First-principles data

Crystal & Space group & Case & Method & Result & experiment \\
\hline
CuAl & Fd-3m & - & DFT (PBEsol) & volumetric mass density 5.596 g/cm3; ⟨dNN⟩ 2.594 angstrom; lattice parameter a 5.990 angstrom; mean distance d_avg of the 8 nearest atoms from the Cu site 2.594 angstrom & CuAl (body-centered orthorhombic): density 5.13 g/cm³ \\
AlYO3 & P3m1 & +2% biaxial strain in the (0001) plane, other dimensions held & HSE06@PBE & theoretical energy gap 4.3 eV & - \\
Rb4CuFeF8 & I4/mcm & - & PBE+U & formation enthalpy -2.7 eV/atom & - \\
Au2AlSn & P-6m2 & -0.75% uniaxial strain along [0001] & DFT (PBEsol) & near-Fermi-level density of states (DOS, window half-width ≈ 0.2 eV) 0.285 states/eV per atom; ⟨vF⟩ 10.76 10⁵ m/s & - \\
In6Se5S & - & sheet, +2% uniaxial strain along a shortest lattice vector & HSE06 hybrid DFT & CBM depth below vacuum 4.3 eV & - \\
Na2ZrWS4 & P-6m2 & +0.5% biaxial strain in the (11-20) plane & DFT (PBEsol) & near-Fermi-level density of states (DOS, window half-width ≈ 0.2 eV) 0.723 states/eV per atom & - \\
TiS3 & P21/m & -1.5% biaxial strain in the (001) plane & PBE+D3(BJ) & strain energy 4.566 meV/atom; mean biaxial stress (tension positive) -2.593 GPa & - \\
PdNiSi2 & Pmc21 & +3% biaxial strain in the (100) plane & DFT (PBEsol) & lattice parameter a 3.196 angstrom; b 6.022 angstrom; c lattice constant 5.510 angstrom; volumetric mass density 6.930 g/cm3; ⟨dNN⟩ 2.341 angstrom; minimum first-shell coordination distance d_min of Ni 2.310 angstrom & - \\